First-principles data

1. bare TiN(100), reaction Ru(EtCp)2 → C14H17Ru* + H* (by C-H scission, on the surface's metal atoms; Ru(EtCp)2 = bis(ethylcyclopentadienyl)ruthenium) at a full inhibitor layer of 3-hexyne (bound by hexyne → C6H9* + ½ H2; 2.8 per nm²), less one molecule per cell,, 1.78 nm² cell: r2SCAN+rVV10 (remark: its electronic state is in doubt) Bader partial charge on the reacting Ti atom in the transition-state structure 1.85 e, Bader partial charge on the reacting C atom in the transition-state structure -0.34 e, Bader partial charge on the reacting H atom in the transition-state structure -0.20 e
2. bare TiSi$_2$(001) in the C54 phase, reaction Hf(NMe2)4 → C8H23HfN4* + H* (by C-H scission; Hf(NMe2)4 = tetrakis(dimethylamido)hafnium) at a full inhibitor layer of butylphosphonic acid (bound by BuPO3H2 → PC4H10O3* + H*; 3.8 per nm²), slab cell with a surface area of 1.57 nm²: r2SCAN+rVV10 (remark: an unconfirmed saddle; the slab has a lower form) Bader partial charge on the reacting Ti atom in the transition-state structure 1.46 e, Bader partial charge on the reacting Si atom in the transition-state structure -0.55 e, Bader partial charge on the reacting C atom in the transition-state structure 0.61 e, Bader partial charge on the reacting H atom in the transition-state structure -0.37 e